Calculated properties

monoclinic ZrO2 (P21/c), Ge_Zr–Nb_Zr, charge -2, spin 1/2, about C1 symmetry, nucleus: O with 1 Ge at 2.02 Å, 1 Zr at 2.05 Å and 1 Nb at 2.06 Å, 2.06 Å from the atom with the most spin by r2SCAN on HSE06 geometries (remark: in a test radical the isotropic part was over 25% off the all-electron value) → Fermi contact hyperfine coupling a_iso of ¹⁷O 0.52 MHz, anisotropic ¹⁷O hyperfine coupling constant b (A∥ = a + 2b) -3.34 MHz
ferroelectric orthorhombic HfO2, C_O–Mg_Hf, charge +1, spin 1/2, on the O site with 3 Hf at a mean 2.10 Å, about C1 symmetry, nucleus: O with 1 C at 1.41 Å, 2 Hf at 2.16 to 2.32 Å and 1 Mg at 2.34 Å, 1.41 Å from the atom with the most spin by DD-PBE0 on HSE06 geometries (remark: the electron may be partly the host's own) → Fermi contact hyperfine coupling a_iso of ¹⁷O -11.9 MHz, anisotropic ¹⁷O hyperfine coupling constant b (A∥ = a + 2b) -14.0 MHz, oxygen-17 quadrupole coupling constant (QCC) -7.73 MHz, net unpaired spin inside the atomic Voronoi polyhedron 0.081 electrons
antiferrodistortive SrTiO3, point defect Tc_Ti, charge 0, spin 3/2, about C1 symmetry, nucleus: O with 2 Ti at 1.90 to 2.01 Å and 2 Sr at 2.67 to 2.70 Å, 4.3 Å from the atom with the most spin, mean of 4 alike by PBEsol on HSE06 geometries (remark: some of the distortion may be the host's own) → Fermi contact hyperfine coupling a_iso of ¹⁷O -0.07 MHz, anisotropic ¹⁷O hyperfine coupling constant b (A∥ = a + 2b) -0.45 MHz, oxygen-17 quadrupole coupling constant (QCC) -0.52 MHz, net unpaired spin inside the atomic Voronoi polyhedron 0.007 electrons
HfSiO4 (I41/amd), Al on Si's site next to F on O's site, charge +1, spin 1/2, about C1 symmetry, nucleus: O with 1 Si at 1.63 Å and 2 Hf at 2.13 to 2.27 Å, 2.77 Å from the atom with the most spin by HSE06 → Fermi contact hyperfine coupling a_iso of ¹⁷O -3.92 MHz, anisotropic ¹⁷O hyperfine coupling constant b (A∥ = a + 2b) -4.84 MHz, oxygen-17 quadrupole coupling constant (QCC) -2.59 MHz, η 0.80, net unpaired spin inside the atomic Voronoi polyhedron 0.025 electrons, s-orbital spin population in the atom's PAW sphere 0.001 electrons
alpha-Al2O3 (R-3c), N_O–Si_Al, charge -1, spin 1/2, about C1 symmetry, nucleus: O with 1 Si at 1.76 Å and 3 Al at 1.88 to 2.07 Å, 1.76 Å from the atom with the most spin, mean of 2 alike by HSE06 (remark: this charge is never the stable one) → Fermi contact hyperfine coupling a_iso of ¹⁷O -102 MHz, anisotropic ¹⁷O hyperfine coupling constant b (A∥ = a + 2b) -7.88 MHz, net unpaired spin inside the atomic Voronoi polyhedron 0.057 electrons, s-orbital spin population in the atom's PAW sphere 0.011 electrons, p-projected spin magnetization within the atom's PAW sphere 0.033 electrons
hexagonal La2O3, N_O–N_O, charge +3, spin 1/2, on the O site with 4 La at a mean 2.39 Å and the O site with 4 La at a mean 2.39 Å, about Ci symmetry, nucleus: O with 6 La at 2.55 to 2.92 Å, 3.29 Å from the atom with the most spin, mean of 4 alike by HSE06 → Fermi contact hyperfine coupling a_iso of ¹⁷O -1.59 MHz, anisotropic ¹⁷O hyperfine coupling constant b (A∥ = a + 2b) -1.43 MHz, oxygen-17 quadrupole coupling constant (QCC) -0.91 MHz, η 0.46, net unpaired spin inside the atomic Voronoi polyhedron 0.009 electrons, p-projected spin magnetization within the atom's PAW sphere 0.006 electrons
beta-Ga2O3, Al_Ga–Li_Ga, charge -1, spin 1/2, on the Ga site with 4 O at a mean 1.84 Å and the Ga site with 6 O at a mean 2.00 Å, about C1 symmetry, nucleus: O with 2 Ga at 2.01 Å and 1 Li at 2.05 Å, with the most spin by r2SCAN on HSE06 geometries (remark: in a test radical the isotropic part was over 25% off the all-electron value) → Fermi contact hyperfine coupling a_iso of ¹⁷O -95.9 MHz, anisotropic ¹⁷O hyperfine coupling constant b (A∥ = a + 2b) -122 MHz
monoclinic InGaZnO4 (P2/m), point defect Rh_Ga, Ga and Zn ordered in rows, charge 0, spin 1, about Cs symmetry, nucleus: O with 1 Ga at 1.87 Å, 2 Zn at 1.97 to 2.25 Å and 1 Rh at 2.05 Å, 2.05 Å from the atom with the most spin, mean of 2 alike by PBEsol on HSE06 geometries → Fermi contact hyperfine coupling a_iso of ¹⁷O -24.3 MHz, anisotropic ¹⁷O hyperfine coupling constant b (A∥ = a + 2b) -6.51 MHz, oxygen-17 quadrupole coupling constant (QCC) 5.27 MHz, net unpaired spin inside the atomic Voronoi polyhedron 0.161 electrons
rutile TiO2, Al_Ti–Ga_Ti, charge -1, spin 1/2, about C1 symmetry, nucleus: O with 2 Ti at 1.89 to 1.99 Å and 1 Al at 1.94 Å, 2.69 Å from the atom with the most spin, mean of 2 alike by r2SCAN on HSE06 geometries (remark: this charge is never the stable one; in a test radical the isotropic part was over 25% off the all-electron value) → Fermi contact hyperfine coupling a_iso of ¹⁷O -7.54 MHz, anisotropic ¹⁷O hyperfine coupling constant b (A∥ = a + 2b) -6.14 MHz
cubic Y2O3 (Ia-3), Ni on Y's site, charge -2, spin 1/2, on the Y site with 6 O at a mean 2.28 Å, about C1 symmetry, nucleus: O with 4 Y at 2.25 to 2.31 Å, 3.64 Å from the atom with the most spin by DD-PBE0 on HSE06 geometries → Fermi contact hyperfine coupling a_iso of ¹⁷O 2.86 MHz, anisotropic ¹⁷O hyperfine coupling constant b (A∥ = a + 2b) 0.45 MHz, oxygen-17 quadrupole coupling constant (QCC) -0.75 MHz, net unpaired spin inside the atomic Voronoi polyhedron -0.010 electrons
low quartz (SiO2), Hf_Si–N_O, charge +2, spin 1/2, about C1 symmetry, nucleus: O with 2 Si at 1.58 to 1.61 Å, 3.46 Å from the atom with the most spin by DD-PBE0 on HSE06 geometries → Fermi contact hyperfine coupling a_iso of ¹⁷O -2.05 MHz, anisotropic ¹⁷O hyperfine coupling constant b (A∥ = a + 2b) -2.03 MHz, oxygen-17 quadrupole coupling constant (QCC) -5.32 MHz, net unpaired spin inside the atomic Voronoi polyhedron 0.009 electrons
MgO, Ti_Mg–V_Mg, charge -2, spin 1, about C2v symmetry, nucleus: O with 6 Mg at 2.09 to 2.11 Å, 4.65 Å from the atom with the most spin, mean of 4 alike by DD-PBE0 on HSE06 geometries → Fermi contact hyperfine coupling a_iso of ¹⁷O -0.37 MHz, anisotropic ¹⁷O hyperfine coupling constant b (A∥ = a + 2b) -0.13 MHz, oxygen-17 quadrupole coupling constant (QCC) -0.08 MHz, net unpaired spin inside the atomic Voronoi polyhedron 0.001 electrons
HfZrO4 (Pc), Mg on Hf's site next to a vacancy of O, polar orthorhombic phase, Hf and Zr in alternate (001) planes, charge -1, spin 1/2, on the O site with 2 Hf and 1 Zr at a mean 2.11 Å, about C1 symmetry, nucleus: O with 1 Hf at 2.01 Å, 1 Zr at 2.10 Å and 1 Mg at 2.12 Å, 3.14 Å from the atom with the most spin by r2SCAN on HSE06 geometries (remark: in a test radical the isotropic part was over 25% off the all-electron value) → Fermi contact hyperfine coupling a_iso of ¹⁷O -23.4 MHz, anisotropic ¹⁷O hyperfine coupling constant b (A∥ = a + 2b) -3.36 MHz